First-principles data

[r2SCAN on HSE06 geometries] rutile GeO2 in P42/mnm, Fe on Ge's site, charge 0, spin 1, about D2h symmetry, nucleus: Ge with 6 O at 1.87 to 1.91 Å, 2.86 Å from the atom with the most spin, mean of 2 alike: quadrupole coupling eQVzz/h of ⁷³Ge = 18.6 MHz, net spin on the atom (in its Voronoi cell) = -0.002 electrons